Calculated properties

Compound  System  Method  Remark  Magnetic moment [μB per atom]
RuInO4  (001) thin film, thickness: approx. 8 Å, indexing: ordered cell  r2SCAN  not the ground state  0.28